NiAl in Pm$\bar{3}$m, no. 221, randomly distributed substitutional V on Al sites, 11.8 per 100 lattice sites, i.e. 24% of the Al sublattice, ferromagnetic initialization; DFT (PBEsol); atomic RMSD from ideal lattice sites: 0.08 Å; largest principal strain against the perfect crystal at equal volume, in any cell, uncertain by up to 2 points: 1.7 %
WC in P$\bar{6}$m2, no. 187, randomly distributed substitutional Ru on W sites, concentration 6% on the tungsten sublattice, 2.9 per 100 sites overall; DFT (PBEsol); atomic RMSD from ideal lattice sites: 0.01 Å; largest principal strain against the perfect crystal at equal volume, in any cell, uncertain by up to 2 points: 0.1 %
RhAl in Pm$\bar{3}$m, no. 221, randomly distributed substitutional Mg on Al sites, concentration 50% on the aluminum sublattice, 25.0 per 100 sites overall; DFT (PBEsol); atomic RMSD from ideal lattice sites: 0.06 Å; largest principal strain against the perfect crystal at equal volume, in any cell, uncertain by up to 2 points: 0.2 %
Rh in Fm$\bar{3}$m, no. 225, randomly distributed substitutional Re on Rh sites, c = 2.9/100 per lattice site; DFT (PBEsol); atomic RMSD from ideal lattice sites: 0.02 Å; largest principal strain against the perfect crystal at equal volume, in any cell, uncertain by up to 2 points: 0.1 %
Cu in Fm$\bar{3}$m, no. 225, randomly distributed substitutional Ir on Cu sites, c = 2.9/100 per lattice site; DFT (PBEsol); atomic RMSD from ideal lattice sites: 0.02 Å; largest principal strain against the perfect crystal at equal volume, in any cell, uncertain by up to 2 points: 1.0 %